Calculations on HgZnPt2Hf2 (C2/m) (+0.8% biaxial strain in the (001) plane) with r2SCAN (remark: without LO-TO splitting) yield a highest Γ-point phonon frequency of 202 cm-1.

With r2SCAN, we obtain for SnIrTe (P21/c) (-4.5% biaxial strain in the (001) plane) (remark: without LO-TO splitting) a highest Γ-point phonon frequency of 247 cm-1.

Calculations on InAl3Sb2P2 (P3m1) (+0.5% uniaxial strain along [1-100]) with HSE06 (remark: without LO-TO splitting) yield a highest Γ-point phonon frequency of 441 cm-1.

Calculations on Cd2Si2PSbAs2 (C2) (+2% uniaxial strain along [010]) with HSE06 (remark: without LO-TO splitting) yield a highest Γ-point phonon frequency of 458 cm-1.